| Formula | Symmetry | Case | Theory | Remark | Result |
|---|---|---|---|---|---|
| K2NiF4-type Ba₂SnO₄ | - | oxygen-site germanium (next to 1 Sn), 1 in 20 | HSE06 hybrid DFT | - | unit-cell edge length a 4.204 angstrom; cell length c 13.61 angstrom; average distance from the dopant atom to the nearest neighboring atom 2.525 angstrom; volume change per atom 5.171 % |
| (112̄0) MgPb₃S₄ surface | R3̄m, #166 | 10.1 Å film | HSE06 hybrid DFT | - | theoretical minimum direct band gap 1.095 eV |
| Sc2Ag2Al | Cmmm | - | PET-OMat-S (machine-learned potential) | - | volume per atom 19.6 Å3/atom |
| (110) Pt₅Pd surface | P4/mmm, #123 | 7.8 Å film | HSE06 hybrid DFT | - | DOS within ~0.2 eV of E_F 0.963 states/eV per atom |
| (001) YPo surface | Fm3̄m, #225 | 12.5 Å film | r2SCAN meta-GGA | - | DOS within ~0.2 eV of E_F 0.627 states/eV per atom |
| Zr₂Ge | P31m, #157 | neutral vacant germanium site (site 1 of 2), 27-atom cell, Ge-rich | HSE06 hybrid DFT | doubtful: it includes the strain energy of another functional's geometry | E_f 3.88 eV |
| TaSn₃S₈ | P2/m, #10 | sulfur-site phosphorus (site 1 of 4), 1 in 16 | PET-OMat-S (machine-learned potential) | doubtful: it includes the strain energy of another functional's geometry | substitutional energy 1.74 eV |
| Pd5Te | Cmmm | neutral O interstitial, 36-atom cell, Pd-rich | DFT (PBEsol) | - | E_f 0.89 eV |
| CaAuZn₃ | I4mm, #107 | - | r2SCAN meta-GGA | - | formation energy -0.41 eV per atom |
| YScTi₂O₇ | C2, #5 | oxygen-site nitrogen (site 3 of 4), 7.14% N | r2SCAN meta-GGA | - | total spin moment per cell 1 Bohr magnetons; maximum spin magnetic moment on a single atom 0.563 Bohr magnetons |
| Hf₂ZrNbS₈ | Pm, #6 | - | r2SCAN+D3(BJ) | - | volume per atom 21.6 Å3/atom |
| Hf₅NbPd₄Al₆ | Amm2, #38 | - | DFT (PBEsol) | - | formation energy -0.50 eV per atom |
| NbW₂S₃Te₃ | Cm, #8 | isolated sheet, 2 layers | optB86b-vdW | doubtful | WF 5.09 eV |
| WTi₂VC₄ | R3̄m, #166 | tungsten-site zirconium, 1 in 4 | r2SCAN-L | doubtful: it includes the strain energy of another functional's geometry | substitutional energy -1.56 eV |
| FeNi5Ga2 | I4/mmm | (100) surface, 3.7 Å film | DFT (PBEsol) | - | WF 4.64 eV |
| InGa₄AlSb₆ | Cm, #8 | neutral vacant antimony site (site 2 of 4), 36-atom cell | HSE06 hybrid DFT | - | theoretical energy gap between occupied and unoccupied states 0.000 eV |